Computed values

At the PBEsol on HSE06 geometries level, the zirconium–vacancy complex (Zr_Hf–Vac_O) in baddeleyite-type hafnia (charge +1, spin 1/2, on the O site with 3 Hf at a mean 2.08 Å, about C1 symmetry, nucleus: O with 4 Hf at 2.11 to 2.31 Å, 4.39 Å from the atom with the most spin) shows a ¹⁷O isotropic hyperfine coupling constant of -10.5 MHz, an anisotropic ¹⁷O hyperfine coupling constant b (A∥ = a + 2b) of -3.78 MHz, a ¹⁷O quadrupolar coupling constant CQ of -0.74 MHz and a net spin within the atom's Voronoi cell of 0.063 electrons.
According to PBEsol on HSE06 geometries, the fluorine–nitrogen complex (F_O–N_O) in cubic yttria in Ia-3, #206 (charge +1, spin 1/2, about C1 symmetry, nucleus: O with 4 Y at 2.21 to 2.34 Å, 4.64 Å from the atom with the most spin) has a ¹⁷O isotropic hyperfine coupling constant of -5.57 MHz, an anisotropic ¹⁷O hyperfine coupling constant b (A∥ = a + 2b) of -4.13 MHz, a ¹⁷O quadrupolar coupling constant CQ of -0.60 MHz and a net spin within the atom's Voronoi cell of 0.026 electrons.
At the HSE06 level, the tantalum–yttrium complex (Ta_Zr–Y_Zr) in monoclinic zirconium dioxide in P2_1/c, #14 (charge +1, spin 1/2, about C1 symmetry, nucleus: O with 1 Ta at 1.91 Å, 1 Zr at 2.22 Å and 1 Y at 2.23 Å, 2.86 Å from the atom with the most spin) shows a ¹⁷O isotropic hyperfine coupling constant of -5.18 MHz, an anisotropic ¹⁷O hyperfine coupling constant b (A∥ = a + 2b) of -4.63 MHz, a ¹⁷O quadrupolar coupling constant CQ of 0.91 MHz, an electric field gradient asymmetry parameter of 0.69, a net spin within the atom's Voronoi cell of 0.025 electrons and a spin-up minus spin-down s occupation in the atom's PAW sphere of 0.001 electrons.
At the r2SCAN on HSE06 geometries level, the germanium–hafnium complex (Ge_Si–Hf_Si) in α-quartz silicon dioxide (charge -1, spin 1/2, about C1 symmetry, nucleus: O with 1 Si at 1.59 Å and 1 Ge at 1.83 Å, 1.83 Å from the atom with the most spin) (remark: a lower, rearranged state exists; in a test radical the isotropic part was over 25% off the all-electron value) shows a ¹⁷O isotropic hyperfine coupling constant of -144 MHz and an anisotropic ¹⁷O hyperfine coupling constant b (A∥ = a + 2b) of -20.8 MHz.